## LaMgPd2P2 (space group P-3m1)
r²SCAN results
P 3p-band center vs. EF (occupied states): -3.37 eV

## CuZrTiSe4 (space group Imma, #74)
r²SCAN results
Se 4p-band center vs. EF (occupied states): -3.69 eV